DFT results

HSE06 on r2SCAN+rVV10 geometries predicts that a freestanding HfO2 membrane with (101) faces and 8 cation layers, derived from the polar oIII polymorph (Pca2_1) (polar axis along c, N-for-O substitution on the positive face and H⁺ adsorption on the negative face, 1 of each per 36 Å² cell) (remark: not checked against measurements; the bare film is only metastable) has a reaction energy per pair of surface charges added to the bare film, consuming NH3 and releasing H2O (negative = favorable) of -0.048 eV. PBEsol on r2SCAN+rVV10 geometries gives a free-standing (100) film of 6 cation layers cut from antipolar orthorhombic (Pbca) ZrO2 (indexed on a 10.1 × 5.3 × 5.1 Å cell, with 2 × (O replaced by 2 F) on each face per 27 Å² cell) (remark: not checked against measurements; the bare film is only metastable) a substitution energy per O replaced with 2 F, relative to the clean slab, with HF as reactant and H2O as by-product (negative if exothermic) of -2.229 eV.